With r²SCAN, we obtain for rhombohedral CaN₂Sn [R3̄m] a B/G of 1.53, a compressional wave velocity of 7.06 km/s, a transverse acoustic velocity of 4.17 km/s, an average speed of sound of 4.62 km/s, a Debye temperature of 584 K and a minimum phonon thermal conductivity of 1.5 W/(m·K).
Calculations on Ti$_{6}$Pd$_{7}$Al$_{16}$ [Fm-3m, no. 225] with r²SCAN yield an unscreened Drude plasma energy of 2.69 eV, a lowest plasmon frequency of 17.20 eV, a solar absorptance α$_{s}$ (opaque) of 45 %, a fraction of daylight transmitted by a 10-nm-thick film of 21 % and an avg. Im ε$_{inter}$ for λ from 800 to 2500 nm of 32.
With r2SCAN+U, we obtain for monoclinic ErCuTe₂O₆Cl [P2₁/c] a Néel temperature excluding 4f moments of 2.7 K, a molecular-field ordering temperature without the contribution of the 4f moments of 13 K and a Curie-Weiss temperature Θ$_{CW}$ (4f moments not included) of -13 K.
Calculations on Mn$_{3}$O$_{4}$F$_{2}$ [Cm, no. 8] with r2SCAN+U shifted to the HSE06 gap yield a calculated absorption onset relative to the band gap of 0.13 eV, a threshold energy for direct absorption of 10 per micrometer of 2.33 eV, an α$_{dir}$(589 nm) of 0.00 per μm and a theoretical maximum power conversion efficiency of a 0.5 μm thick solar cell from direct absorption of 14.8 %.
Calculations on Ga$_{2}$CrVO$_{6}$ [R3, no. 146] with r2SCAN+U yield an elastic constant C$_{15}$ of 19.1 GPa.
With r²SCAN, we obtain for Ta4Ru5In [P4/mmm] a mean atomic volume of 15.9 Å³ per atom.
With r2SCAN+SOC, we obtain for stannite Cu$_{2}$CdGeSe$_{4}$ [I-42m, no. 121] a r2SCAN gap with SOC of 0.11 eV. Experimentally, it has a band gap of 1.29 eV (α, stannite type).
Calculations on Ti$_{2}$PdPtCu$_{2}$Ga$_{2}$ [P-4m2, no. 115] with r²SCAN yield a principal component of the electric field gradient at the titanium site of -0.90 ×10²¹ V/m², a titanium electric field gradient (EFG) asymmetry parameter of 0.95, an absolute value of eQV_zz/h at the titanium nucleus of 5.40 MHz, a highest pure quadrupole resonance frequency of titanium of 1.04 MHz, a principal component of the electric field gradient at the palladium site of 0.23 ×10²¹ V/m² and a palladium electric field gradient (EFG) asymmetry parameter of 0.00.